Simulation summary

| Crystal | System | Method | Cu displacement from the ideal lattice site [angstrom] |
|---|---|---|---|
| monoclinic HfO<sub>2</sub> | copper substitutional on hafnium (Cu<sub>Hf</sub>), charge -2, 1 unpaired electron, Cu relaxed off the site | DFT-r2SCAN | 0.63 |